InCo (space group No. 221)
functional: LDA
B0: 164 GPa

As2Te5 (space group C2/m)
functional: rev-vdW-DF2
unit cell dimension a: 14.07 angstrom
lattice parameter b: 4.090 angstrom
lattice parameter c: 9.427 angstrom
theoretical density: 6.097 g/cm³
nearest-neighbor distance averaged over all atoms: 2.775 angstrom
interaxial angle β in the conventional cell: 127.7 degrees

TiSb2O6F2 (space group No. 164)
functional: DD-RSH-CAM
calculated band gap Eg: 4.61 eV

V7PdGe4 (space group No. 164)
functional: optPBE-vdW
remark: doubtful: it includes the strain energy of another functional's geometry
enthalpy of formation: -0.19 eV atom⁻¹

TiHgK2Se4 (space group No. 121)
functional: HSE06
calculated band gap Eg: 2.51 eV

Sn4Ir6Pd (space group No. 156), on the lattice of PdNi6Sn4
functional: r2SCAN
DOS within ~0.4 eV of EF: 0.511 states/eV per atom

NbZrW2C4 (space group Imma), Imma order with 46% unlike pairs
functional: SCAN+rVV10
DOS within ~0.4 eV of EF: 0.335 states/eV per atom

Pt2Nb5 (space group No. 139)
functional: MACE-MPA-0 (machine-learned potential)
lowest zone-center optical phonon frequency (negative if imaginary): 62.81 cm-1

MoCoGaC (space group P-6m2)
functional: PET-OMat-S (machine-learned potential)
B0: 182 GPa

Mg2Pb2ZnSe5 (space group Imm2)
functional: PBEsol
remark: without LO-TO splitting
top zone-centre optical mode: 301 cm-1

ZnCu2Sc3 (space group No. 123)
functional: r2SCAN
B0: 91 GPa

PtSnTiS6 (space group No. 146), +2% biaxial strain in the (0001) plane, other dimensions held
functional: r²SCAN+D3(BJ)
calculated smallest valence-to-conduction band gap at the same k-point: 0.980 eV

Mn2BaGe2 (space group No. 139), spins ferromagnetic
functional: rVV10
remark: doubtful: it includes the strain energy of another functional's geometry
enthalpy of formation: -0.21 eV atom⁻¹

ZnCu2CdSc4 (space group No. 166)
functional: r2SCAN
enthalpy of formation: -0.30 eV atom⁻¹

Ni5Pt3 (space group No. 160), no spin
functional: r2SCAN
unit cell dimension a: 2.658 angstrom
lattice parameter c: 49.43 angstrom
theoretical density: 14.48 g/cm³
nearest-neighbor distance averaged over all atoms: 2.505 angstrom

PdCu6Al7 (space group P2/m)
functional: PBEsol
remark: without LO-TO splitting
top zone-centre optical mode: 338 cm-1